[PET-OMat-S (machine-learned potential)] TiNbMoAl (F-43m): polycrystalline longitudinal sound velocity = 5.666 km s⁻¹, transverse acoustic velocity v_T in polycrystalline form = 2.433 km s⁻¹, θ_D from the mean sound velocity = 321.3 K
[DFT-PBEsol] hexagonal molybdenum monophosphide (P63/mmc), starting prototype: NiAs: DOS near E_F (about ±0.2 eV) = 0.425 states/eV per atom, average v_F = 5.955 10⁵ m/s, E − E(WC-type) = 57.05 meV per atom
[PBE+D3(BJ)] SiPCl (P1) (remark: doubtful: it relaxed to a cell whose proportions differ from the given one's by over 8%): conduction-band effective mass = 0.93 m₀
[vdW-DF-cx] tetragonal lanthanum manganese aluminum oxide La2MnAlO6 (P4/mmm) (remark: doubtful): DOS near E_F (about ±0.2 eV) = 0.163 states/eV per atom, spin polarization near E_F = -27.41 %
[PET-OMat-S+D3(BJ) (machine-learned potential)] Cd4SSeTe2 (R3m): Voigt–Reuss–Hill shear modulus = 13.38 GPa, E_VRH = 36.49 GPa, elastic modulus C11 = 66.17 GPa, elastic modulus C12 = 34.79 GPa, elastic modulus C13 = 31.70 GPa, elastic modulus C33 = 73.66 GPa
[DFT (r2SCAN)] Ni4Sn2As2O13 (Imm2): maximum local spin moment = 1.660 μB
[rev-vdW-DF2] monoclinic zirconium molybdenum chloride ZrMoCl4 (P2/m): DOS near E_F (about ±0.2 eV) = 0.323 states/eV per atom
[DFT-PBEsol] CdCoO2 (R-3m): net magnetic moment μ = 0.76 μB/atom
[PBE+D3] CdMgSn2O6 (R3): harmonic average of the effective mass of holes over crystal directions = 2.290 m₀
[rVV10] hexagonal As1 I2 In1 Pb1 (P-6m2): E_f = -0.41 eV per atom
[SCAN] HfC (Fm-3m), on the lattice of TiC: calculated band gap = 0.00 eV
[rVV10] tetragonal Mn2Sb (P4/nmm): DOS near E_F (about ±0.4 eV) = 0.856 states/eV per atom, maximum local spin moment = 3.236 μB; vs experiment: ordered moment = 2.13 μB (Cu2Sb type, for Mn, site M(I))